Calculated properties

Formula & Symmetry & System & Method & Remark & Result \\
\hline
Co3GeSi5 & #164 & (0001) surface, slab: large & RPBE & - & energy of hydrogen adsorption with the revised Perdew–Burke–Ernzerhof (RPBE) functional 0.11 eV; energy of sulfur adsorption with the revised Perdew–Burke–Ernzerhof (RPBE) functional -0.22 eV; RPBE adsorption energy of H relative to that of S 0.33 eV \\
Pb7PdAl16Se16S16 & #3 & - & HSEsol & - & formation enthalpy -1.0 eV per atom \\
TlSbO3 & #163 & - & HSE06 & - & calculated band-gap energy 3.5 eV \\
NiVTcO7 & P-3 & - & r2SCAN+U+rVV10 & - & bulk elastic modulus 60 GPa \\
KNH2 & #11 & - & GW (G0W0@r2SCAN) & - & calculated band-gap energy 5.1 eV \\
ordered CdTe0.75S0.25 & #121 & (103) surface & r2SCAN & - & specific surface energy 0.4 J/m^2 \\
CuMg3AlTe5 & C222 & - & HSE06 & - & calculated band-gap energy 2.5 eV \\
MgNiGe3O8 & #166 & - & r2SCAN & - & crystal density 5.08 g/cc; energy relative to the most stable decomposition products 112 meV/atom; cohesion energy 4.96 eV per atom \\
cubic Laves phase TiCr2 & - & (100) surface, non-spin-polarized & r2SCAN & - & workfunction 4.0 eV \\
Ta2WC3 & #186 & - & PBEsol & - & volume per atom 11 Å³/atom \\
CsMgScSe3 & #63 & - & HSE06 & - & calculated smallest valence-to-conduction band separation at the same k-point 2.96 eV; calculated band gap with SOC 2.66 eV \\
Cu2(HCO3)(NO3)3 & #2 & - & r2SCAN+U+rVV10 & - & crystal density 3.01 g/cc \\
Na2Si3O7 & Cmc21 & - & r2SCAN & - & G 35 GPa; modulus of elasticity 88 GPa \\
Ba4Sm2Cu5TaO14 & P4/mbm & (101) surface & r2SCAN & - & specific surface energy 1.3 J/m^2 \\
Ag3Hg(AsO4)Te & #19 & - & r2SCAN & - & formation enthalpy -0.6 eV per atom \\
BaNb2O6 & #51 & - & a search for surface states (r2SCAN) & may differ on a face or cut of like energy; the crystal distorts in a learned potential & calculated extension of empty surface states into the gap from the conduction band edge 0.00 eV; calculated band gap narrowing due to occupied surface states 0.00 eV; calculated total extent of surface states into the band gap 0.00 eV \\
Sc2Nb2AlC2Br & #194 & - & r2SCAN & - & G 87 GPa; modulus of elasticity 214 GPa \\
Co2GeSb3 & #6 & - & r2SCAN & - & crystal density 8.10 g/cc; energy relative to the most stable decomposition products 117 meV/atom; cohesion energy 3.49 eV per atom; DOS at EF 0.13 per eV per atom \\
In2Ti4V2N5 & P-3m1 & neutral In vacancy, In-rich & r2SCAN & - & formation energy 0.5 eV \\
Ca4Bi2Se & Fd-3m & - & r2SCAN & - & G 10 GPa; modulus of elasticity 28 GPa \\
Nb5Ge4 & #1 & - & r2SCAN & - & volume per atom 17 Å³/atom \\
ZrNb2C2 & #71 & - & r2SCAN & - & r2SCAN square-wire resistivity ρ (w = 8 nm, T = 300 K) 21.1 μΩ·cm \\
V2O5·3H2O & #5 & - & r2SCAN+rVV10 & - & bulk elastic modulus 39 GPa \\
Zr3GaN & #63 & helium interstitial defect (He_i) & r2SCAN & - & ΔM_tot of the cell on adding one He atom 0.00 μB \\